With r2SCAN+rVV10, we obtain for the reaction O-H* + SiH4 → O-SiH3* + H2 (first ligand exchange) on OH-terminated amorphous SiO2 (4.1 OH/nm²) (1.45 nm² supercell) (remark: one patch of a glass that a learned potential made) a TS distance between the two H atoms that become bonded of 1.03 Å, a TS distance between the Si and O atoms that become bonded of 1.83 Å, a TS distance between the H and O atoms that become bonded of 1.37 Å, a TS bond length of the shorter of the two O–H bonds that are cleaved of 1.09 Å, a transition-state interatomic distance of the O–H bond broken in the reaction, larger of two values of 1.19 Å and a TS bond length of the Si–H bond that is cleaved of 1.71 Å.

Calculations on the gas-phase reaction Bi(SiH3)Cl2 → BiCl2 + SiH3 with a collision-limit estimate on ωB97M(2)//PBE0-D3(BJ) (remark: not checked against measurements) yield a log10 of the upper limit to the high-pressure-limit rate constant (s⁻¹) at 200 °C of -4.3, a log10 of the upper limit to the high-pressure-limit rate constant (s⁻¹) at 300 °C of -0.4 and a log10 of the upper limit to the high-pressure-limit rate constant (s⁻¹) at 400 °C of 2.3.

With HSE06 + Boltzmann transport with a constant mean free path, we obtain for YCu2Sn2 [P4/nmm, No. 129] (structure optimized with r2SCAN) (remark: not checked against measurements) an orbital MR (B ⊥ I, Bλ = 100 T nm, three-axis average) of 4.3 %, an orbital MR (B ⊥ I, Bλ = 1000 T nm, three-axis average) of 69 %, a longitudinal orbital MR (three-axis average, field × mean free path = 100 T nm) of 2.7 % and a longitudinal orbital MR (three-axis average, field × mean free path = 1000 T nm) of 34 %.

With r2SCAN, we obtain for a Zn atom (neighbours O at 1.92, 1.93 and 1.96 Å; H at 1.70 Å; nearest metal Zn at 2.79 Å; 1.7 Å from the defect) at an O vacancy holding two H (charge +1; as two H on metals; the missing O was bonded to 1 Ga and 2 Zn; nearest metals Ga at 1.9 Å, Zn at 2.0 Å, Zn at 2.2 Å, Zn at 3.2 Å and Ga at 3.3 Å) in amorphous oxide with a metal composition of In:Ga:Zn = 1:1:2 (remark: a learned potential made the glass; the structure isn't a minimum in HSE06; this form is never the stable one in HSE06) a local s spin magnetization inside the PAW sphere of 0.000 electrons, an on-site p spin magnetisation within the PAW radius of 0.028 electrons and an atomic d spin population ρd within the PAW radius of 0.053 electrons.

Calculations on vanadium at the Ti position in anatase TiO2 [I4_1/amd, No. 141] with DD-RSH-CAM (remark: this method missed its lab check on levels) yield a PL FWHM (300 K, electron capture, initial charge +1) of 0.76 eV.

With r2SCAN, we obtain for zinc-blende SiC (3C, F-43m) containing 4.5×10²⁰ Ga atoms/cm³ in place of 0.926% of the Si atoms (neutral dopants in a periodic supercell, undoped r2SCAN lattice parameters) (remark: not checked against measurements) a spin-orbit correction to the Fermi level's depth below the valence band maximum of the undoped host with rigid bands at the same hole density of 0.004 eV.

Calculations on the reaction Al(CH3)2Cl* + RuCl4* → Al(CH3)2Cl2* + RuCl3* on the Al-terminated RuAl(100) surface with harmonic transition-state theory on RPBE//rev-vdW-DF2 (remark: close to its periodic image, so may depend on the cell's size; further bonds break past the saddle) yield a log10 of the forward rate coefficient in s⁻¹ per surface site at 200 °C, for unit coverages of the reactants of -0.1, a log10 of the forward rate coefficient in s⁻¹ per surface site at 300 °C, for unit coverages of the reactants of 2.1 and a log10 of the forward rate coefficient in s⁻¹ per surface site at 400 °C, for unit coverages of the reactants of 3.5.

With r2SCAN, we obtain for an O vacancy with added H near the interface of amorphous Al2O3 on β-Ga2O3(-201) (1.1 Å into the amorphous Al2O3 from interface 1) (remark: one site in one model; a lower structure may be missing; the passivant doesn't stay bonded at the defect; a nearby site is lower; a lower state of another sort isn't counted; not checked against measurements) a passivation reaction energy (negative if exothermic) exchanging atoms with H2 molecules (Fermi level at mid-gap of β-Ga2O3) of -0.29 eV.

With r2SCAN + T-matrix and Boltzmann transport, we obtain for a Be_Ga center in ZnInGaO4 [R3m, No. 160] (ordered host, defect charge -1, defect density 1E20/cm³, carrier scattering of phonons omitted, direction-averaged) (remark: this method missed its lab check on dopants that give free carriers; the defect's scattering is probably a little low; the real, disordered material conducts heat much less well) a kL (T = 300 K, boundary scattering length 20 nm) of 4.93 W m⁻¹ K⁻¹, a kL (T = 300 K, boundary scattering length 100 nm) of 8.51 W m⁻¹ K⁻¹ and a kL (T = 300 K, boundary scattering length 1000 nm) of 14.5 W m⁻¹ K⁻¹.

With r2SCAN-D4/SMD//B3LYP-D4, we obtain for aqueous Si–N bond cleavage by OH⁻ at a Si(NH2)-NH corner site of the Si4(NH)6 cage model of silicon nitride (other corners H-terminated) (1 M etchant, 3 more waters treated explicitly, associative channel) (remark: this method missed its lab check; ωB97M-V's Si-N barriers are far below those from measured etch rates) a Gibbs free energy barrier at 25 °C (largest rise from the reactants or any preceding minimum) of 48.4 kJ mol⁻¹ and a log10 of the Eyring rate constant per bond (s⁻¹) at 25 °C and 1 M etchant of 4.3.

Calculations on the bond scission of adsorbed CH3CH2NHCH3 that gives CH3CHNHCH3* and H* on ruthenium (10-15) with rev-vdW-DF2 (remark: this method missed its lab check) yield an activation energy from the adsorbed reactant of 0.44 eV and a saddle-point energy with respect to the gaseous reactant of -1.33 eV.

Calculations on the initial uptake of bis(ethylcyclopentadienyl)ruthenium after the inhibitor hexanethiol (100 Pa; a layer with a one-molecule gap in each cell wherever it stays) on bare Cu(111) vs. methylated amorphous SiO2 standing in for SiOCH, σ(Si-CH3) = 2.8 nm⁻², σ(OH) = 1.4 nm⁻² (precursor pressure at the surface 10 Pa) with transition-state theory on rev-vdW-DF2//r2SCAN+rVV10 (no better than guessing on published processes) (remark: this method missed its lab check on sticking probabilities; first steps on ideal surfaces, not a film's selectivity; one patch of a glass that a learned potential made; the limits are for a further step that takes 1 s or no time; the slab may have a lower form; this approach missed its lab check on selectivity; uptake on Cu(111) is rough; uptake on SiOCH may be too high) yield a lower estimate of log10 of the relative uptake rate, Cu(111) vs. SiOCH, at T = 150 °C of -15.9 and an upper bound of log_10(r_Cu(111)/r_SiOCH), r = uptake rate, at 150 °C of -12.9.